HSE06 run on beta-Ga2O3 [C2/m], Sn_Ga-Zn_Ga finished: net magnetic moment of the defect with charge +2 = 2 Bohr magnetons, net magnetic moment of the defect with charge +1 = 1 Bohr magnetons, net magnetic moment of the defect with charge 0 = 0 Bohr magnetons